First-principles data

Hf₂Ti₂Al₃ [Cmmm], Zr_Hf, 1 of 8 replaced; r2SCAN meta-GGA; average DOS within approximately ±0.4 eV of the Fermi level 0.554 states/eV per atom
Au₅In₈Sb₂ [Cm], neutral V_In (site 4 of 8), 45-atom simulation cell; r2SCAN meta-GGA (remark: doubtful); average DOS within approximately ±0.4 eV of the Fermi level 0.310 states/eV per atom
Ba₂Pt₂Ga₃Sn [P1]; DFT-LDA; average DOS within approximately ±0.4 eV of the Fermi level 0.509 states/eV per atom
La₃SnO₂ [I4/mmm], P_O, 1 of 10 replaced; r2SCAN+D3(BJ); average DOS within approximately ±0.4 eV of the Fermi level 0.356 states/eV per atom
Hf₂Nb₁₆C₁₅ [P1], closely spaced dopants; WC; average DOS within approximately ±0.4 eV of the Fermi level 0.313 states/eV per atom
TiNb₂TaC₄ [P4/mmm]; vdW-DF3-opt1; average DOS within approximately ±0.4 eV of the Fermi level 0.351 states/eV per atom
A15 Mo3Sn [Pm-3n], Bi substituting for Sn, 1 in 8; r2SCAN+SOC; average DOS within approximately ±0.4 eV of the Fermi level 0.564 states/eV per atom
Sc₃AsTe₃ [P2₁/m], neutral V_Sc (next to 1 As and 5 Te), 28-atom simulation cell; r2SCAN meta-GGA; average DOS within approximately ±0.4 eV of the Fermi level 0.325 states/eV per atom
HfCoSi [P4/nmm], neutral V_Hf, 24-atom simulation cell; DFT-LDA; average DOS within approximately ±0.4 eV of the Fermi level 0.701 states/eV per atom
Pd₇Au₃Zn₂ [Fmmm]; r2SCAN+D3(BJ)+SOC; average DOS within approximately ±0.4 eV of the Fermi level 0.637 states/eV per atom
La₅CSe₄ [I4]; r2SCAN+SOC; average DOS within approximately ±0.4 eV of the Fermi level 0.462 states/eV per atom
Au₂Cu₂SnSb [I4mm], neutral V_Au (next to 1 Au, 4 Cu, 4 Sb and 1 Sn), 30-atom simulation cell; r2SCAN meta-GGA; average DOS within approximately ±0.4 eV of the Fermi level 0.330 states/eV per atom
In2B4SbAs5 [Cm]; HSE06 hybrid DFT; average DOS within approximately ±0.4 eV of the Fermi level 0.216 states/eV per atom
Ta3Ga2N [P4132]; MS-B86bl (remark: doubtful: the average over energy may be far from the value at the Fermi level itself, and can even change the other way); average DOS within approximately ±0.4 eV of the Fermi level 0.405 states/eV per atom
BaCa₂Mg₉ [C2/m], Sn_Mg (site 2 of 3), 1 of 27 replaced; r2SCAN meta-GGA; average DOS within approximately ±0.4 eV of the Fermi level 0.565 states/eV per atom
Ni₃Cu₃Al₂ [R3m]; HSE06 hybrid DFT; average DOS within approximately ±0.4 eV of the Fermi level 0.355 states/eV per atom
Sr₂RuZnO₆ [C2/m], Na_Sr, 1 of 8 replaced; HSE06 hybrid DFT (remark: doubtful: the cells may be in different spin or electronic states, so their differences needn't come from the stated change); average DOS within approximately ±0.4 eV of the Fermi level 0.026 states/eV per atom; spin polarisation in the vicinity of the Fermi level 88.74 %
ZrCrGe [P31m], neutral V_Zr, 27-atom simulation cell; r2SCAN meta-GGA; average DOS within approximately ±0.4 eV of the Fermi level 0.591 states/eV per atom; spin polarisation in the vicinity of the Fermi level -18.57 %; total magnetic moment per cell 22.09 Bohr magnetons; largest on-site spin moment 3.073 Bohr magnetons
C54 TiSi2 [Fddd], Gd substituting for Ti, 1 in 12; HSE06 hybrid DFT; average DOS within approximately ±0.4 eV of the Fermi level 0.309 states/eV per atom; spin polarisation in the vicinity of the Fermi level -1.61 %; total magnetic moment per cell 7.239 Bohr magnetons; largest on-site spin moment 7.021 Bohr magnetons
Ag₅Al₇ [Pm], neutral V_Ag (site 2 of 5), 24-atom simulation cell; DFT-LDA; average DOS within approximately ±0.4 eV of the Fermi level 0.332 states/eV per atom
Ca₆InO₈ [Fm3̄m], neutral Krᵢ, 30-atom simulation cell; DFT (PBEsol); average DOS within approximately ±0.4 eV of the Fermi level 0.311 states/eV per atom
V₃Cr₃Mn₂ [Pmmm], neutral Vac_V (site 2 of 3), 32-atom simulation cell; HSE06 hybrid DFT; average DOS within approximately ±0.4 eV of the Fermi level 0.521 states/eV per atom
Ti2Te [I4/mmm], neutral H interstitial, 27-atom cell; OFR2; average DOS within approximately ±0.4 eV of the Fermi level 0.850 states/eV per atom
Ni₅Pd₃Cu₄Sn₄ [Pmmm]; r2SCAN meta-GGA; average DOS within approximately ±0.4 eV of the Fermi level 0.516 states/eV per atom; enthalpy of mixing ΔH_mix from the Pmmm end members Pd₂CuSn and Ni₂CuSn 27.46 meV atom⁻¹